We ran DFT (r2SCAN) on Mo3As7 (Im-3m) and found that its Im ε_inter at ħω = 3 eV is 25 and its Im ε_inter at ħω = 5 eV is 18.
When monoclinic BiPtPd (C2/m) is calculated with DFT (r2SCAN), the Im ε_inter at ħω = 3 eV is 10 and the Im ε_inter at ħω = 5 eV is 6.8.
When CeRu4B4 (I41/acd) is calculated with DFT (r2SCAN), the Im ε_inter at ħω = 3 eV is 19 and the Im ε_inter at ħω = 5 eV is 8.3.
We ran DFT (r2SCAN) on orthorhombic Pt3RhY4 (Pmm2) and found that its Im ε_inter at ħω = 0.5 eV is 35, its Im ε_inter at ħω = 0.75 eV is 26, its Im ε_inter at ħω = 1 eV is 18, its Im ε_inter at ħω = 1.25 eV is 19, its Im ε_inter at ħω = 1.5 eV is 21 and its Im ε_inter at ħω = 2 eV is 18.
We ran DFT (r2SCAN) on orthorhombic Al2Zn10Y (Fmmm) and found that its Im ε_inter at ħω = 3 eV is 19 and its Im ε_inter at ħω = 5 eV is 4.2.
We ran DFT (r2SCAN) on orthorhombic AlCu6Sr (Immm) and found that its Im ε_inter at ħω = 0.5 eV is 90, its Im ε_inter at ħω = 0.75 eV is 39, its Im ε_inter at ħω = 1 eV is 20, its Im ε_inter at ħω = 1.25 eV is 19, its Im ε_inter at ħω = 1.5 eV is 18 and its Im ε_inter at ħω = 2 eV is 8.8.
We ran DFT (r2SCAN) on Ta8NbW2 (C2/m) and found that its Im ε_inter at ħω = 3 eV is 17 and its Im ε_inter at ħω = 5 eV is 17.
We ran DFT (r2SCAN) on rhombohedral Ti4InS8 (R-3m) and found that its Im ε_inter at ħω = 0.5 eV is 11, its Im ε_inter at ħω = 0.75 eV is 13, its Im ε_inter at ħω = 1 eV is 15, its Im ε_inter at ħω = 1.25 eV is 14, its Im ε_inter at ħω = 1.5 eV is 9.4 and its Im ε_inter at ħω = 2 eV is 11.
When tetragonal Ni2SrAs2 (P4/nmm) is calculated with DFT (r2SCAN), the Im ε_inter at ħω = 0.5 eV is 55, the Im ε_inter at ħω = 0.75 eV is 44, the Im ε_inter at ħω = 1 eV is 29, the Im ε_inter at ħω = 1.25 eV is 18, the Im ε_inter at ħω = 1.5 eV is 12 and the Im ε_inter at ħω = 2 eV is 8.7.
We ran DFT (r2SCAN) on orthorhombic La3BC2Br2 (Pnma) and found that its Im ε_inter at ħω = 3 eV is 3.9 and its Im ε_inter at ħω = 5 eV is 5.2.
We ran DFT (r2SCAN) on tetragonal MoFe2Si (P4/mmm) and found that its Im ε_inter at ħω = 3 eV is 18 and its Im ε_inter at ħω = 5 eV is 11.
We ran DFT (r2SCAN) on orthorhombic Ga3RhZr3 (Cmcm) and found that its Im ε_inter at ħω = 3 eV is 12 and its Im ε_inter at ħω = 5 eV is 8.3.